PBEsol + non-self-consistent spin-orbit coupling on rescaled r2SCAN geometries gives a free-standing 0.46 nm thick (111) film of Mo [Im-3m] (5 atomic layers, 300 K, current along [1-21]) (remark: not checked against measurements; very sensitive to the Fermi level) a ballistic conductance divided by width (Gb/W) of 1.71 G₀/nm, a ballistic electrical conductance divided by cross-section area of 0.293 ×10¹⁵ S/m², an area-normalized ballistic conductance relative to bulk of 0.231 and a conductivity relative to bulk at the same constant relaxation time of 0.0848.

PBEsol ΔSCF on r2SCAN geometries predicts that a B-on-N antisite in h-boron nitride (at the measured lattice, charge -2, atom: B with 4 B at 1.59 to 1.87 Å, part of the defect) (remark: such values missed their lab check, which had only other elements) has a B 1s XPS chemical shift relative to the defect-free host of -8.15 eV.

PBE0-D3(BJ)//ωB97X-D3(BJ) gives the loss of CO from W(CO)(PH₃) to give W(PH₃) in the gas phase (remark: not checked against measurements; a ground state's spin is unsure) a bond dissociation energy D_0 of 2.14 eV.

r2SCAN + SOC predicts that ScRuSi [Pnma] (remark: not checked against measurements) has a SF, summed over both spins of 21.8 Å⁻², an average Fermi velocity of 2.88 ×10⁵ m/s and a Fermi-level DOS per atom of 0.844 states/(eV atom).

transition-state theory on r2SCAN+rVV10 gives MoO2Cl2 adsorbed on a full inhibitor layer of hexamethyldisilazane (bound by SiMe3(NHSiMe3) + H* → SiC3H9* + SiC3H11N; 2.7 per nm²), less one molecule per cell, on a-Al₂O₃ with a surface OH coverage of 7.2 per nm² (1.11 nm² cell) (remark: not checked against measurements; one patch of a glass that a learned potential made; the slab has a lower form; with estimated vibrations) a kB T² d ln k_des/dT for molecular desorption at 400 °C of 1.24 eV, a log10 A (s⁻¹), molecular desorption, 400 °C of 17.8, a 250 °C rate constant for desorption as the intact molecule, as log10(k/s⁻¹) of 5.8, a 400 °C rate constant for desorption as the intact molecule, as log10(k/s⁻¹) of 8.5 and a 550 °C rate constant for desorption as the intact molecule, as log10(k/s⁻¹) of 10.2.

DD-r2SCAN predicts that interstitial N in InGaZnO4 [P2/m] (with its cations ordered, net spin 0 μB at charge +3 and 1 μB at charge +2) (remark: an unsure charge correction; such values missed their lab check) has a reorganization energy in charge state +3, from the optimized geometry of charge state +2 of 1.45 eV, a dimensionless Huang–Rhys coupling constant S for the defect relaxing in charge state +3 from its charge +2 geometry of 43, a ħω_eff, charge state q = +3, along the +3/+2 configuration coordinate of 30 meV, a reorganization energy in charge state +2, from the optimized geometry of charge state +3 of 1.59 eV, a dimensionless Huang–Rhys coupling constant S for the defect relaxing in charge state +2 from its charge +3 geometry of 47 and a ħω_eff, charge state q = +2, along the +3/+2 configuration coordinate of 30 meV.

HSE06 ΔSCF on r2SCAN+rVV10 geometries gives a C atom (in C2H11AlHfN3; bonded to 3 H and Al; C-Al 2.00 Å) of the adsorbed product of the step Hf-N-H* + AlMe3 → Hf-N-AlMe2* + CH4 (earlier: HfCl4 binds at N-H and loses Cl as HCl, then NH3 replaces the grafted group's Cl with NH2, releasing HCl (three times)) on β-Si₃N₄(0001) (6.0 NH₂/nm², 6.0 NH/nm²) (coverage 0.67 per nm²) (remark: not checked against measurements; the product may have lower forms) a C 1s BE shift from the vapor-phase AlMe3 value for C with bonds to 3 H and Al of -2.40 eV.

GGA-PBEsol predicts that Mo on Si's site in a stack of amorphous SiO2 between Mo(110) electrodes with 1.8 more O per nm² (2.4 Å from the electrode's outer plane at interface 1, at a site bonded to 4 O, 8.9×10¹³ per cm²) (remark: one site in one model; includes another atom's leaving its site; includes a wider rearrangement of the stack; not checked against measurements) has a formation energy at the electrode's Fermi level (against bcc Mo and Si) of 2.11 eV.

DFT-LDA predicts that a periodic (001) heterostructure of alternating B1-phase MgO and BeO layers (4 and 2 cation planes in turn, stress-free, space group Pmn21, pseudocubic axes a ≤ b, single domain at 0 K and fixed strain) (remark: not checked against measurements; the rock-salt cell is probably only metastable; r2SCAN+rVV10 misses the rise in permittivity seen in real (Be,Mg)O films) has a ⟨εs⟩ of 10.6, an ε⊥(ω = 0) normal to the layers of 11.3, a total (electronic + ionic) dielectric constant along a of 10.3, a static permittivity in the b direction of 10.3 and a static dielectric constant along c of 11.3.

binary-encounter-Bethe (BEB) theory on Hartree-Fock orbitals with an ωB97M-V threshold gives gaseous RhH(OAc)2 (name: bis(acetato)hydridorhodium) (remark: not checked against measurements; Hartree-Fock's electronic state may differ from DFT's) a maximum total EI cross section of 18.4 Å² and an electron kinetic energy at the ionisation cross-section peak (E_peak) of 92 eV.

B2GP-PLYP-D3(BJ)//ωB97X-D3(BJ) gives the gas-phase dissociative electron attachment e⁻ + Ge(allyl)Cl3 → Ge(allyl)Cl2 + Cl⁻ (remark: not checked against measurements) a thermodynamic energy threshold E_thr at 0 K of 0.44 eV.

r2SCAN+rVV10//rev-vdW-DF2 predicts that SiO adsorbed on Ru/Si-terminated CsCl-type RuSi(110) (remark: the same calculation in rev-vdW-DF2 missed its lab check on binding energies; a pose that displaces a surface atom is lower) has a ΔG_ads (harmonic approximation, 200 °C, 10 Pa) of -1.16 eV, a ΔG_ads (harmonic approximation, 300 °C, 10 Pa) of -0.93 eV and a ΔG_ads (harmonic approximation, 400 °C, 10 Pa) of -0.71 eV.